Computed values

DFT-r2SCAN run on InGaZnO4 with an amorphous structure, Zn atom (bonded to 4 O; 2.01 Å from the defect) at an O vacancy holding one H (charge -1; as H on metal; the missing O was bonded to 1 Ga and 3 Zn; nearest metals Zn at 1.8 Å, Zn at 1.9 Å, Zn at 2.0 Å, Ga at 3.0 Å and In at 3.3 Å) (remark: such values missed their lab check; a learned potential made the glass; it may ionize in a larger cell; metals trap two of the electrons, and in HSE06 such forms are almost never as stable as charge +1) finished: quadrupole coupling C_Q of ⁶⁷Zn = 24.9 MHz, field-gradient asymmetry η = 0.36